Calculated properties

Compound	Space group	Functional	Calculated widest gap near the Fermi level [eV]	Calculated gap between filled and empty levels [eV]
In$_{8}$PAs$_{6}$Sb	Fmm2, orthorhombic	HSE06	0.378	0.378
CuBC$_{4}$N$_{4}$	P$\bar{4}$3m, cubic	HSE12s	5.206	5.206